Computed values

## low-density a-InGaZnO4 model with ρ = 5.24 g·cm⁻³, 24 Zn atoms, quenched sample no. 7, free of defects
HSE06 on r2SCAN geometries results
remark: such values missed their lab check; a learned potential made the glass
mean absolute ⁶⁷Zn NQCC (C_Q) over all Zn nuclei: 23.8 MHz
mean absolute ⁶⁷Zn quadrupolar coupling constant C_Q over the 23 sites coordinated by 4 O atoms: 24.5 MHz